First-principles data

RPBE run on AuSn in P6_3/mmc, NiAs-type, (10-10)[-12-10] shear, other stress components relaxed (remark: the same calculation in r2SCAN missed its lab check; the structure may change to another form before the highest stress; in r2SCAN an instability sets in before the peak) finished: ideal shear strength (first peak of the true stress) = 2.24 GPa
RPBE run on isolated Al adatom at a close-packed step edge of Ag(100) finished: energy at the step's foot relative to the terrace = -0.255 eV
r2SCAN meta-GGA run on amorphous 5:1:6 indium-gallium-zinc oxide, O atom (bonded to 2 Ga and 1 Zn; 2.02 Å from the defect) at interstitial H (charge +1; as a hydroxyl; nearest metals In at 2.6 Å, Zn at 2.7 Å, In at 2.8 Å, In at 2.8 Å and Ga at 2.9 Å) (remark: such values missed their lab check; a learned potential made the glass) finished: quadrupole coupling C_Q of ¹⁷O = 4.50 MHz, field-gradient asymmetry η = 0.79
G₀W₀@r2SCAN + r2SCAN relaxation energies run on Al7BN8 in Cm, Pd(B), ordered alloy (remark: less sure for a partly filled d or f shell; the host's gap may be too narrow; not converged with the cell's size; not checked against measurements) finished: transition level above valence band (-2/-3) = 4.45 eV
DD-PBE0 on r2SCAN+rVV10 geometries run on perovskite SrZrO3:La,Li (1 La_Sr + 1 Li_Sr per 8 f.u.), min-energy config. found, stress = 0, SG Pm (remark: not checked against measurements) finished: calculated band gap = 5.87 eV
RPBE-D3//r2SCAN+rVV10 run on SiH2Cl2 on chlorine-treated α-Al2O3(0001) with 5.1/nm² terminal Cl and 5.1/nm² bridging OH, adsorbed without dissociation, 0.73/nm² (remark: not checked against measurements) finished: adsorption energy (negative if bound) = -0.20 eV
HSE06 hybrid DFT run on Zn on Si's site near the interface of amorphous SiO2 on amorphous InGaZnO4 (model 2), z = 1.6 Å into a-SiO2 (z = 0 at interface 2), bonding neighbors: 4 O (remark: one site in one model) finished: net spin moment (charge state +1) = 1 μB, length of the Zn atom's shortest bond, to O (charge state +1) = 1.825 Å, intrinsic atomic orbital (IAO) charge of the Zn atom (charge state +1) = 1.52 e, largest Hirshfeld spin of one atom, on O (charge state +1) = 0.47 μB
binary-encounter-Bethe (BEB) theory on G0W0 levels//ωB97X-D3(BJ) run on gaseous ZnEt(nPr), name: ethyl(propyl)zinc (remark: this method missed its lab check) finished: peak total electron-impact ionization cross section = 18.3 Å²
r2SCAN on an unrelaxed geometry taken from a crystal run on gaseous Fe(C16H23Si)2 (C16H23Si has SMILES CC(C)(C)c1c[c-]([Si](C)(C)C)c2ccccc12), from the crystal with space group P21/c, 4 formula units per primitive cell, an ordered model of a disordered crystal finished: energy of the S = 1 state relative to the S = 0 state = 73 kJ/mol, energy of the S = 2 state relative to the S = 0 state = 132 kJ/mol
HISS run on interstitial O in amorphous Ga-Zn oxide (Ga:Zn = 2:1), at a site where it rests at charge 0 as a peroxide ion, with O bonded to Ga at 1.90 Å, and O bonded to Zn at 2.05 Å, Zn at 2.08 Å, Ga at 2.19 Å (remark: a learned potential made the glass; not checked against measurements, and a related check on crystals missed; a single hole may be bound too weakly; one site in one model; includes a lasting rearrangement of the glass) finished: transition level below conduction band (0/-1) = 1.41 eV, transition level below conduction band (-1/-2) = 1.99 eV, transition level above valence band (0/-1) = 2.71 eV, transition level above valence band (-1/-2) = 2.12 eV
optB88-vdW//rev-vdW-DF2 run on the reaction Ru(chd)(CO)3* → Ru(CO)3* + chd* on Al-terminated RuAl(100) precovered with 6.2 CH3 per nm², 1.61 nm² cell, chd: 1,3-cyclohexadiene (remark: the same calculation in rev-vdW-DF2 missed its lab check on clean surfaces' barriers; the clean surface's value is doubtful; DFT didn't follow the whole path; it binds differently on the clean surface) finished: energy of the transition state less that on the clean surface, both relative to the gas = 0.68 eV
PBEsol on r2SCAN+rVV10 geometries run on shorted FeCAP made of (001)-oriented Pca21 HfO2 and Ru(0001) electrodes, 8 cation planes thick, hcp Ru strained to fit the film, abrupt single-domain model, polarization counted from cubic fluorite, polarized from bottom to top, with one O moved from the film's outermost layer into the electrode at the bottom interface, one per 79 Å², neutral cell (remark: the same calculation in r2SCAN+rVV10 missed its lab check; the electrode is strained by up to 6.4%; the moved atom left the layer that it was put in) finished: energy to move that O into the electrode = 3.42 eV
optB86b-vdW on r2SCAN geometries run on Ti2N in P4_2/mnm, rhenium diffusing by the vacancy mechanism, substituting for Ti, as a complex with a vacant Ti site (remark: the same calculation in r2SCAN missed its lab check) finished: activation energy of diffusion at a fixed vacancy concentration = 3.15 eV
HSE06 hybrid DFT run on Si dangling bond with three N back-bonds plus an added F atom near the interface between Si3N4 and the polar faces of Al0.25Ga0.75N, amorphous Si3N4 on Al0.25Ga0.75N(000-1) (N face), interface no. 2, 1.0 Å from the interface into the Si3N4 (remark: one site in one model; one charge is only metastable; the glass itself may hold the carrier; a lower structure may be missing; involves a charge at which the stack's own anions bond to each other; the carrier is trapped on other atoms nearby; this method missed its lab check) finished: transition level above valence band of Al0.25Ga0.75N (+2/+1) = 0.31 eV
RPBE//r2SCAN+rVV10 run on β-Si3N4(0001) slab capped with 6.0 NH2/nm² and 6.0 NH/nm², etch step (*N)2(*NH)Si(OCH3) + HF(g) + H2O(g) → (*N)2SiF(OCH3)···*NH2 + H2O(g) (HF adding across the Si-N back bond (to *NH), with H2O as the proton's relay), cell area 1.50 nm² (remark: r2SCAN+rVV10 missed its lab check on barriers) finished: activation barrier (from the adsorbed state) = 1.39 eV, overall barrier (largest rise from any state to a later one, desorption included) = 1.43 eV
RPBE on r2SCAN geometries run on Au_i in amorphous Ta39Al14N47, optimized from starting points in the largest free-volume pockets, avg. over sites (remark: the same calculation in r2SCAN missed its lab check; a learned potential made the glass; single hops understate the barrier to diffusion) finished: barrier of the easiest single hop = 1.29 eV, solution energy at the easiest hop's saddle (against bulk Au) = 3.19 eV